{"compound": "Ir(SiH₃)(CO)₄ → Ir(CO)₄ + SiH₃ (gas phase)", "method": "B2GP-PLYP-D3(BJ)//ωB97X-D3(BJ)", "remark": "not checked against measurements", "bond dissociation energy at 0 K [eV]": 3.11}
{"compound": "gas-phase dissociation BMe2(NSi2H6) → BMe(NSi2H6) + CH3", "method": "r2SCAN-D4//ωB97X-D3(BJ)", "remark": "not checked against measurements", "bond dissociation energy at 0 K [eV]": 3.97}